Calculated properties

| formula | system | functional | remark | transition-state energy (relative to the separated reactants) [eV] | activation barrier (from the adsorbed state) [eV] |
|---|---|---|---|---|---|
| amorphous SiO2 surface with an OH density of 4.1 nm⁻² | reaction O-[C5H13O2Si]* + Mo(NtBu)2(NMe2)2 → O-Mo(NtBu)2(NMe2)* + [C5H13O2Si]NMe2 (Mo(NtBu)2(NMe2)2 = bis(tert-butylimido)bis(dimethylamido)molybdenum) at a full inhibitor layer of trimethoxy(propyl)silane (bound by Si(nPr)(OMe)3 + H* → SiC5H13O2* + CH4O; 2.8 per nm²), 1.45 nm² cell | optB88-vdW//r²SCAN+rVV10 | not checked against measurements; from a constrained structure, not a true saddle; one patch of a glass that a learned potential made; the slab has a lower form | 3.79 | 4.91 |